We ran DFT (r2SCAN) on an Si₂=N• dangling bond with added H near the polar-face Si₃N₄/Al₀.₂₅Ga₀.₇₅N interface (depth 2.6 Å in a-Si₃N₄ from interface 2 with the N face (0001̄) of Al₀.₂₅Ga₀.₇₅N) (remark: one site in one model; a lower structure may be missing; not checked against measurements) and found that its binding energy (positive if bound) relative to interstitial H 5.7 Å into the amorphous Si3N4 (Fermi level at mid-gap of Al0.25Ga0.75N) is 1.52 eV.